Calculated properties

Crystal & Case & Theory & Rise of the WF (at 173.58 fs) [Å] & Rise of the WF (at 229.16 fs) [Å] \\
\hline
surface obtained by adding 1.2 F atoms per nm² to bare W(110) & recoil ejection of WF from the surface, outward-normal kick to the whole WF group incl. shared ligands, 10 W-W and 1 F-W bonds to the surface, W 1.62 Å below the highest atom, 0.85 nm² cell, 0 K, single trajectory at 11.43 eV recoil & r2SCAN molecular dynamics & 3.53 & 4.01 \\